DFT results

* monoclinic V₂Mo₃O₁₄ [P2₁/m], Cuᵢ: r²SCAN (remark: may include the filling of a band) Cu–host binding energy for a single guest atom 0.37 eV
* cubic Pb₂Gd₂O₇ [Fd3̄m], Cuᵢ: r²SCAN Cu–host binding energy for a single guest atom -1.95 eV, relaxation volume of one Cu interstitial 23.1 Å3, change in total magnetization of the cell upon insertion of one Cu atom 1 μB
* orthorhombic In₁₈WN₂₀ [Pmn2₁], Cuᵢ: r²SCAN (remark: may include the filling of a band) Cu–host binding energy for a single guest atom 0.27 eV
* cadmoselite (cadmium selenide), Cuᵢ: r2SCAN+rVV10 (remark: may include the filling of a band) Cu–host binding energy for a single guest atom -1.89 eV
* orthorhombic Cr₂Zr₂SiO₁₂ [Pbcn], Cuᵢ: r²SCAN Cu–host binding energy for a single guest atom -0.04 eV, relaxation volume of one Cu interstitial -6.0 Å3, change in total magnetization of the cell upon insertion of one Cu atom 1 μB
* tetragonal MgS (magnesium sulphide) [P4], Cuᵢ: r²SCAN Cu–host binding energy for a single guest atom -0.72 eV, relaxation volume of one Cu interstitial -6.0 Å3
* monoclinic Pb₃Ge₂O₁₀ [C2/m], Cuᵢ: r²SCAN (remark: may include the filling of a band) Cu–host binding energy for a single guest atom -0.16 eV
* triclinic Al₆CrV₄SiO₂₄ [P1], Cuᵢ: r²SCAN Cu–host binding energy for a single guest atom 0.11 eV, relaxation volume of one Cu interstitial 3.3 Å3, change in total magnetization of the cell upon insertion of one Cu atom 1 μB
* monoclinic Nb₂Mo₂O₁₁ [P2₁/c], Cuᵢ: r²SCAN (remark: may include the filling of a band) Cu–host binding energy for a single guest atom -1.07 eV
* rhombohedral In₂WN₄ [R3̄], Cuᵢ: r²SCAN (remark: may include the filling of a band) Cu–host binding energy for a single guest atom -2.12 eV
* monoclinic Li₃Zn₄NbS₈ [P2], Cuᵢ: r²SCAN (remark: may include the filling of a band) Cu–host binding energy for a single guest atom -0.18 eV
* Cd2GeTe4 [P-42m], interstitial Cu: r2SCAN+rVV10 Cu–host binding energy for a single guest atom -0.33 eV, relaxation volume of one Cu interstitial 10.1 Å3, change in total magnetization of the cell upon insertion of one Cu atom 0.00 μB
* trigonal Cd₁₉Te₁₅Se₄ [P3], Cuᵢ: r2SCAN+rVV10 (remark: may include the filling of a band) Cu–host binding energy for a single guest atom -0.97 eV
* monoclinic Mg₅Tc₂N₈ [Pm], Cuᵢ: r²SCAN (remark: with one Mg atom pushed out of its site, may include the filling of a band) Cu–host binding energy for a single guest atom 0.10 eV
* trigonal LiScHf₃Te₄Se₄ [P3m1], Cuᵢ: r2SCAN+rVV10 (remark: in a cell of 13 atoms, may include the filling of a band) Cu–host binding energy for a single guest atom -0.78 eV
* orthorhombic NbVO₅ [Pnma], Cuᵢ: r²SCAN (remark: may include the filling of a band) Cu–host binding energy for a single guest atom -1.09 eV
* trigonal CaBi₂O₆ [P3̄1m], Cuᵢ: r²SCAN (remark: may include the filling of a band) Cu–host binding energy for a single guest atom -0.32 eV
* rhombohedral Mg₃Sc₆Zr₂Te₁₄Se₂ [R3m], Cuᵢ: r2SCAN+rVV10 (remark: in a cell of 27 atoms, may include the filling of a band) Cu–host binding energy for a single guest atom -0.23 eV
* rhombohedral Mg₂Sc₇InZrTe₁₄Se₂ [R3m], Cuᵢ: r²SCAN (remark: in a cell of 27 atoms, may include the filling of a band) Cu–host binding energy for a single guest atom -0.23 eV
* cubic Cd₆GeTe₈ [F4̄3m], Cuᵢ: r2SCAN+rVV10 Cu–host binding energy for a single guest atom 0.33 eV, relaxation volume of one Cu interstitial 19.4 Å3, change in total magnetization of the cell upon insertion of one Cu atom 0.00 μB
* MoO3 [I23], interstitial Cu: SCAN (remark: in a cell of 16 atoms, may include the filling of a band) Cu–host binding energy for a single guest atom -0.09 eV
* monoclinic CaV₂O₆ (calcium metavanadate) [C2/m], Cuᵢ: r²SCAN Cu–host binding energy for a single guest atom -0.93 eV, relaxation volume of one Cu interstitial 25.6 Å3, change in total magnetization of the cell upon insertion of one Cu atom 1 μB
* orthorhombic CaTe₂O₇ [Imma], Cuᵢ: r²SCAN (remark: may include the filling of a band) Cu–host binding energy for a single guest atom -0.09 eV
* monoclinic Mg₁₀Ni₃O₁₆ [C2/m], Cuᵢ: r²SCAN Cu–host binding energy for a single guest atom 1.06 eV, relaxation volume of one Cu interstitial 2.6 Å3, change in total magnetization of the cell upon insertion of one Cu atom 1 μB
* tetragonal Li₃Mg₂Zn₂NbS₈ [P4̄], Cuᵢ: SCAN (remark: in a cell of 16 atoms, with one Li atom pushed out of its site) Cu–host binding energy for a single guest atom -0.29 eV, relaxation volume of one Cu interstitial -0.8 Å3